Crystal & Symmetry & Case & Method & Remark & Result \\
\hline
indium-doped wurtzite ZnO (12.5% of the cation sites) with 6.25% compensating cation vacancies & - & no applied stress, one quasirandom Zn$_{39}$In$_{6}$O$_{48}$ supercell, lowest-energy route found for polarity inversion of 48 f.u., path unconstrained & HSE06 on r²SCAN+rVV10 geometries & - & calculated bandgap energy (at the transition state) 2.42 eV \\
GaN & - & (Mg$_{\mathrm{Ga}}$–Mn$_{\mathrm{Ga}}$) defect complex, charge -1, spin 2, about Cs symmetry, nucleus: Ga with 4 N at 1.92 to 1.96 Å, 3.18 Å from the atom with the most spin, mean of 2 alike & PBEsol on HSE06 geometries & the isotropic part lacks core polarization & gallium-69 contact hyperfine constant 32.9 MHz; Ga-69 dipolar hyperfine constant A$_{dip}$ (A∥ = A$_{iso}$ + 2A_dip) 1.92 MHz \\
AlN & - & (N$_{\mathrm{i}}$–N$_{\mathrm{i}}$) defect complex, charge -1, spin 1/2, about C1 symmetry, nucleus: N with 4 Al at 1.84 to 2.00 Å, 2.32 Å from the atom with the most spin & r²SCAN on HSE06 geometries & in a test radical the isotropic part was over 25% off the all-electron value & isotropic hyperfine parameter A$_{iso}$ of ¹⁴N 28.3 MHz; ¹⁴N anisotropic hyperfine constant b (A∥ = a + 2b) 5.50 MHz \\
adsorbate-free RuO$_{2}$(110) & - & ordered monolayer of the carboxylic acid C5H10O2 (R-COOH → RCOO* + H*, R = butyl, H* on a surface anion), molecular coverage 3.4 nm⁻², 2 per periodic cell & optB88-vdW on rev-vdW-DF2 geometries & not checked against measurements; r2SCAN+rVV10's magnetism here may be an artefact; noisy by about 0.05 eV & φ (uncoated substrate) 5.76 eV \\
beta-Si$_{3}$N$_{4}$ & - & (Si$_{\mathrm{N}}$–Ti$_{\mathrm{Si}}$) defect complex, charge +2, spin 3/2, on the N site with 3 Si at a mean 1.74 Å, about Cs symmetry, nucleus: Si with 4 N at 1.73 to 1.74 Å, 4.85 Å from the atom with the most spin, mean of 2 alike & PBEsol on HSE06 geometries & the ground state is unsure; the isotropic part lacks core polarization & ²⁹Si a$_{iso}$ -6.04 MHz; anisotropic HF interaction constant b for ²⁹Si (defined by A∥ = a + 2b) -0.50 MHz \\
interstitial Na atom in the vicinity of the a-SiO$_{2}$/a-InGaZnO$_{4}$ interface & - & 1.7 Å into the amorphous SiO2 from interface 2, bonded to 5 O at charge +1 & HISS & one site in one model; shallow levels aren't counted & stable charge state q for any E$_{F}$ in the a-InGaZnO$_{4}$ gap 1 e \\
the reaction Ti(CH3)2Cp2* + H* → Ti(CH3)2(Cp)* + CpH* on Si/Ti-terminated Ti5Si3(0001) & - & - & optB88-vdW//rev-vdW-DF2 & this method puts whole depositions too far uphill; the program warned about an electronic state & reaction energy with each species adsorbed separately -0.80 eV \\
the aqueous equilibrium [Zr(OH)4(H2O)2] + C5H9NO4 ⇌ [Zr(C5H8NO4)(OH)3(H2O)] + 2 H2O & - & ligand, in any protonation state: L-glutamate & ωB97M-V/SMD//B3LYP-D4 with 12 explicit outer waters & not checked against measurements, and ωB97M-V/SMD's mean absolute error on binding constants is 2.5 log units & log_10 K (25 °C) 5.0; standard free energy of reaction (ΔG°_r, 25 °C) -28.6 kJ mol⁻¹ \\
bare monoclinic-phase HfO$_{2}$ (001) substrate & - & C atom (in C4H10Al; bonded to 2 H, C and Al) of reacted AlEt3 (split into C4H10Al (on Hf and O) and C2H5 (on Hf)), adsorption density 0.95 nm⁻² & PBEsol ΔSCF on r²SCAN+rVV10 geometries & its lab check passed, but had no case like this; the surface is metastable, as it has a lower form; other products may be lower & C 1s core-level binding energy (CLBE, from the surface's pre-adsorption vacuum level, aligned to one measured peak) 288.97 eV \\
amorphous In-Ga oxide (In:Ga = 1:5) & - & O atom (bonded to 3 Ga; 2.56 Å from the defect) at interstitial H (charge -1; as H on metal; nearest metals Ga at 1.5 Å, Ga at 3.0 Å, Ga at 3.0 Å, Ga at 3.2 Å and Ga at 3.3 Å) & LAK on r²SCAN geometries & such values missed their lab check; a learned potential made the glass; usually not the lowest form at this charge & nuclear quadrupole coupling constant C_Q of ¹⁷O 5.10 MHz \\
Si-Si cleavage by HF$_{2}$⁻(aq) in silicon modeled as the Si(OH)$_{3}$-Si(OH)$_{3}$ cluster & - & 3 extra explicit H2O, [etchant] = 1 M, associative pathway & PBE0-D3(BJ)/SMD//B3LYP-D4 & this method missed its lab check; the change with temperature is unreliable & log10 of the reaction rate per bond in 1/s from the Eyring equation at 80 °C with 1 M etchant 0.1 \\
an extra W atom in amorphous SiO2 of ordinary density, built by bond switching & - & mean over cells' lowest sites & r2SCAN & not checked against measurements; the glass is a bond-switching model & (2+/3+) level relative to the valence band maximum 0.58 eV; (+/2+) level relative to the valence band maximum 2.08 eV; (0/+) level relative to the valence band maximum 3.14 eV \\
polar orthorhombic (Pca21) Hf0.5Zr0.5O2 with Mg on 6.25% of the cation sites and compensating vacancies on 3.12% of the O sites & - & clamped to the polar phase's (001) plane at 0% biaxial strain, in its own lowest orientation, one quasi-random Hf15Zr15Mg2O62 cell & PBEsol & not checked against measurements & minimum pseudocubic lattice parameter 5.040 angstrom; intermediate pseudocubic lattice parameter 5.071 angstrom; longest pseudocubic lattice constant 5.214 angstrom \\
Si & No. 227 & B at an Si lattice site, negative Frank partial (vacancy type),, Burgers vector 1/3⟨111⟩, line along ⟨110⟩, fault plane (111), core structure: 5/7 ring, with every atom fourfold, one defect per 15.4 Å of line & r2SCAN & - & nearest-neighbor distance of B at the dislocation core, charge state -1 1.99 angstrom; Löwdin charge on B at the dislocation core in charge state -1 -0.85 e; distance of the lowest-energy site from the dislocation core centre, charge state -1 4.5 angstrom; percentage excess in Voronoi volume, in the pristine core, at its preferred site in charge state -1 -9.1 % \\
amorphous indium gallium zinc oxide with an atomic ratio of In:Ga:Zn = 5:1:3 & - & O atom (bonded to 2 In and 2 Zn; 2.54 Å from the defect) at interstitial H (charge +1; as a hydroxyl; nearest metals Zn at 2.4 Å, Zn at 2.5 Å, Zn at 2.5 Å, In at 2.6 Å and In at 2.7 Å) & r2SCAN & such values missed their lab check; a learned potential made the glass; the structure isn't a minimum in HSE06; includes a lasting rearrangement of the glass & nuclear quadrupole coupling constant C_Q of ¹⁷O 2.70 MHz; EFG tensor asymmetry 0.41 \\
gaseous Co(OMe)2 & - & name: dimethoxocobalt & binary-encounter-Bethe (BEB) theory on G0W0 levels//ωB97X-D3(BJ) & not checked against measurements & total cross section for ionization by electron impact at 70 eV 13.2 Å²; total cross section for ionization by electron impact at 100 eV 13.4 Å²; total cross section for ionization by electron impact at 200 eV 11.5 Å²; total cross section for ionization by electron impact at 500 eV 7.32 Å²; total cross section for ionization by electron impact at 1000 eV 4.60 Å² \\
wurtzite ZnO & P63mc & In on Zn's site next to a vacancy of Zn, net spin 2 μB at charge +1 and 1 μB at charge 0 & HISS & such barriers missed their lab check, and real ones can be far lower & E$_{b}$ (Marcus), electron capture, q = +1 0.55 eV; Marcus barrier for hole capture in charge state 0 0.00 eV \\
reaction Ni(Me-amd)2* → Ni(CH3NC(CH3)NCH2)(Me-amd)* + H* on Al/Ni-terminated NiAl(110) precovered with 7.3 CH3 per nm² & - & 1.64 nm² cell, Me-amd: N,N'-dimethylacetamidinate & rev-vdW-DF2 & this method missed its lab check on clean surfaces' barriers; the barrier may be far too high, as the path may not begin at the reactant's lowest pose; the surface itself rearranges; the layer rearranges into a higher form than its reference, and a lower one may exist; the clean surface was searched harder than the layer; it binds differently on the clean surface & transition-state destabilization relative to the clean surface, both energies referenced to the gas (positive = less stable) 2.61 eV \\
F at the symmetric (10-13)[1-210] tilt GB in Ru (hcp) & - & areal solute density 1.5 atoms/nm² & r2SCAN & this method missed its lab check & minimum segregation energy over all sites, relative to the most stable bulk Ru site (negative if bound) -1.56 eV \\
Al(N(CH3)2)3 adsorbed on Al-terminated RuAl(100) precovered with 1.9 acac per nm² & - & 1.61 nm² cell, acac: acetylacetonate & optB88-vdW//rev-vdW-DF2 & the same calculation in rev-vdW-DF2 missed its lab check on clean surfaces & adsorption energy, with more negative values meaning stronger binding -3.15 eV; adsorption energy difference from the bare surface (positive if weaker) -0.09 eV \\
amorphous ternary oxide containing gallium and zinc in a mole ratio of 1 to 5 & - & Zn atom (bonded to 3 O at 1.81 to 2.04 Å), sample 7, generated by quenching, no defect introduced & r²SCAN with semicore states & such values missed their lab check; a learned potential made the glass & zinc-67 quadrupolar coupling C_Q 50.8 MHz \\
perovskite SrZrO$_{3}$:Al,Nb (1 Al_Zr + 1 Nb_Zr per 8 f.u.) & - & minimum-energy configuration among those examined, no residual stress, sp. gr. P-1 & PBEsol & not checked against measurements & lowest optical phonon frequency ω(Γ) for the 40-atom cell with no LO-TO correction 32 cm⁻¹; highest optical phonon frequency at q = 0 (40-atom cell, no non-analytical correction) 806 cm⁻¹ \\
alpha-quartz SiO$_{2}$ & No. 154 & (P$_{\mathrm{Si}}$–P$_{\mathrm{Si}}$) defect complex, spin magnetic moments of 0 and 1 μB in charge states +2 and +1, respectively & r2SCAN & one charge is never the lowest (negative U); the pair isn't bound at some charges; this method missed its lab check & (+/2+) level relative to the valence band maximum 3.74 eV; (+/2+) level's depth below the conduction band minimum 2.87 eV \\
gaseous IrO2Br2 & - & name: dibromodioxoiridium & G0W0@ωB97X-D3(BJ)//ωB97X-D3(BJ) & not checked against measurements & ionisation energy of occupied level 19, counted from the highest, degenerate levels grouped 16.4 eV; ionisation energy of occupied level 20, counted from the highest, degenerate levels grouped 16.6 eV; ionisation energy of occupied level 21, counted from the highest, degenerate levels grouped 24.9 eV; ionisation energy of occupied level 22, counted from the highest, degenerate levels grouped 29.3 eV; ionisation energy of occupied level 23, counted from the highest, degenerate levels grouped 30.0 eV; ionisation energy of occupied level 24, counted from the highest, degenerate levels grouped 30.7 eV \\
TaN & P-6m2 & I trapped at a vacancy of Ta & PBEsol on rescaled r²SCAN geometries & not checked against measurements; the small cell strains the interstitial, raising its energy & log₁₀ c$_{v}$ for 50% I trapping at 100 °C (c$_{v}$ in vacancies per host atom) -147.7; log₁₀ c$_{v}$ for 50% I trapping at 400 °C (c$_{v}$ in vacancies per host atom) -82.0; log₁₀ c$_{v}$ for 50% I trapping at 800 °C (c$_{v}$ in vacancies per host atom) -51.5 \\
monoclinic ZrO$_{2}$ & No. 14 & (N$_{\mathrm{O}}$–Sr$_{\mathrm{Zr}}$) defect complex, charge -1, on the O site with 3 Zr at 2.05 to 2.16 Å, atom: Sr with 6 O at 2.29 to 2.64 Å and 1 N at 2.68 Å, part of the defect & PBEsol ΔSCF on r²SCAN geometries & such values missed their lab check, which had only other elements & Sr 3d core-level binding energy shift relative to substitutional Sr on the Zr site in charge state -2 1.19 eV \\
ZrSSe (Se-Zr-S from the bottom) on SnS$_{2}$ bilayer sliding from AbC AcB to AbC BaC stacking & - & atomic planes listed from the bottom, A/B/C for anions, layers strained to share one in-plane unit cell & optB86b-vdW & not checked against measurements & lattice constant 3.688 angstrom; Δ(V$_{vac}$,top − V$_{vac}$,bottom) -154.9 mV; switchable out-of-plane polarization P_2D (half the absolute change in dipole per area) 0.686 pC/m \\
adsorbate-free Ge(100) with buckled Ge-Ge dimers in a p(2×2) arrangement & - & Si atom (bonded to 3 Cl and Si) of intact adsorbed Si2Cl6, adsorption density 0.78 nm⁻² & r²SCAN ΔSCF on r²SCAN+rVV10 geometries & not checked against measurements; at best metastable, as a reacted form is lower & Si 2p3/2 core-level shift (CLS) from the line of Si with bonds to 3 Cl and to Si in gas-phase Si$_{2}$Cl$_{6}$ -2.48 eV; ΔBE_initial-state(Si 2p3/2) vs. Si bonded to 3 Cl and Si in Si$_{2}$Cl$_{6}$(g) -0.75 eV; Si 2p3/2 final-state shift vs. Si with 3 Cl and one Si as nearest neighbors in Si$_{2}$Cl$_{6}$ vapor -1.73 eV \\
Ga diffusion in bulk Rh & - & - & PBEsol & the same calculation in r2SCAN missed its lab check & total activation energy for diffusion 3.71 eV \\
ScAl & Pm-3m & Li migration by the vacancy mechanism, on Sc's site, paired with a vacancy of Sc & r2SCAN & not checked against measurements & impurity–vacancy binding energy (positive if attractive) 0.03 eV \\
amorphous Ga-Zn oxide (Ga:Zn = 1:2) & - & Ga atom (bonded to 4 O; 2.49 Å from the defect) at interstitial H (charge -1; as a hydroxyl; nearest metals Zn at 2.5 Å, Ga at 2.5 Å, Zn at 2.6 Å, Zn at 2.7 Å and Zn at 3.0 Å) & r2SCAN & not checked against measurements; a learned potential made the glass; metals trap two of the electrons, and in HSE06 such forms are almost never as stable as charge +1; includes a lasting rearrangement of the glass; without the cell's charged background, about 0.2 eV higher per unit of positive charge; with the core hole its sign may differ & ΔE$_{B}$(Ga 1s, initial state) with respect to the pristine-film Ga average 0.23 eV; initial-state Ga 1s core-level binding energy shift relative to the same atom in the defect-free structure 0.30 eV \\
gaseous BMe2(OtBu) & - & name: (tert-butoxy)dimethylborane & G0W0@ωB97X-D3(BJ)//ωB97X-D3(BJ) & not checked against measurements & ionisation energy of occupied level 13, counted from the highest, degenerate levels grouped 21.9 eV; ionisation energy of occupied level 14, counted from the highest, degenerate levels grouped 22.7 eV; ionisation energy of occupied level 15, counted from the highest, degenerate levels grouped 25.3 eV; ionisation energy of occupied level 16, counted from the highest, degenerate levels grouped 31.2 eV \\